DFT results

HP3-SiS₂ (+1.12% shear strain between [110] and [001]) was studied in HSE06, where its calculated band-gap energy equals 4.24 eV.

LuWN₃ (R3c, #161) was studied in HSE06, where its calculated band-gap energy equals 2.51 eV.